compound & symmetry & system & theory & result \\
\hline
Zn₂Pd₉Mg & No. 123 & substitutional mercury on the zinc site (HgZn), 1 in every 8 substituted & r²SCAN+SOC & density of states within about 0.4 eV of the Fermi level 0.815 states/eV per atom \\
Ni₂ZrLaGe₂ & No. 164 & neutral antisite nickel on the lanthanum sublattice (NiLa), 24 atoms/cell & AM05 & density of states within about 0.4 eV of the Fermi level 0.590 states/eV per atom \\
HgInAg₆Mg₄ & No. 10 & - & r2SCAN & density of states within about 0.4 eV of the Fermi level 0.234 states/eV per atom \\
Co4Pt5Ni & P4/mmm & - & HISS & density of states within about 0.4 eV of the Fermi level 0.342 states/eV per atom; spin polarisation near the Fermi level -39.29 %; largest spin moment on one atom 2.468 μB \\
Ti & P6/mmm & Zr substituting for Ti (14-fold site), 1 in 36 & r2SCAN & density of states within about 0.4 eV of the Fermi level 1.041 states/eV per atom \\
Mn5Si3-type Y₅Si₃ & - & substitutional manganese on the silicon site (MnSi), 1 in every 12 substituted & HSEsol & density of states within about 0.4 eV of the Fermi level 0.493 states/eV per atom; spin polarisation near the Fermi level -7.13 %; net spin moment of the cell 1.642 μB; largest spin moment on one atom 4.217 μB \\
ordered In₂Te₀.₅S₀.₅ & No. 12 & - & r2SCAN & density of states within about 0.4 eV of the Fermi level 0.285 states/eV per atom \\
AlCoRuZr & No. 44 & - & PBEsol & density of states within about 0.4 eV of the Fermi level 0.293 states/eV per atom; shear modulus (Hill average) 98.11 GPa; Young's modulus (Hill average) 252.2 GPa; Poisson's ratio (Hill average) 0.285; longitudinal speed of sound in a polycrystal 6.355 km/s; transverse speed of sound in a polycrystal 3.484 km/s \\
Au₅Ta & No. 123 & - & r²SCAN-L & density of states within about 0.4 eV of the Fermi level 0.442 states/eV per atom \\
PdTe₂ & No. 164 & substitutional chromium on the palladium site (CrPd), 1 in every 9 substituted & HISS & density of states within about 0.4 eV of the Fermi level 0.312 states/eV per atom; spin polarisation near the Fermi level 5.24 %; net spin moment of the cell 3.121 μB; largest spin moment on one atom 3.486 μB \\
InNiZrSe₃ & No. 63 & neutral antisite nickel on the zirconium sublattice (NiZr), 36 atoms/cell & HSE06 & density of states within about 0.4 eV of the Fermi level 0.402 states/eV per atom \\
BiBa₃O & No. 166 & substitutional antimony on the bismuth site (SbBi), 1 in every 7 substituted & PBEsol & density of states within about 0.4 eV of the Fermi level 0.505 states/eV per atom \\
ScAuIn & P-62m & neutral Au vacancy (next to 6 In and 3 Sc), 27-atom cell & r²SCAN+SOC & density of states within about 0.4 eV of the Fermi level 0.397 states/eV per atom \\
TaNbWAl9 & Fmm2 & Cd substituting for Al (next to 8 Al, 2 Nb, 1 Ta and 1 W), 1 in 27 & HSE06 & density of states within about 0.4 eV of the Fermi level 0.199 states/eV per atom \\
La6As3Bi2Sb & C2/m & - & BEEF-vdW & density of states within about 0.4 eV of the Fermi level 0.179 states/eV per atom \\
AgPd₃Ca₂ & No. 166 & neutral silver vacancy (VAg), 24 atoms/cell & vdW-DF2 & density of states within about 0.4 eV of the Fermi level 0.427 states/eV per atom \\